[DFT (r2SCAN)] Ba2Si3O8 (P21/c): formation energy per atom = -3.20 eV atom⁻¹; vs experiment: formation enthalpy = -1000.2 kcal/mol (298 K)
[r2SCAN+rVV10] CsIOF4 (Pnma): formation energy per atom = -1.95 eV atom⁻¹
[DFT (r2SCAN)] Y2(CN2)3 (R-3c): formation energy per atom = -0.93 eV atom⁻¹
[r2SCAN+rVV10] ScTi2Co3 (P4/mmm): formation energy per atom = -0.39 eV atom⁻¹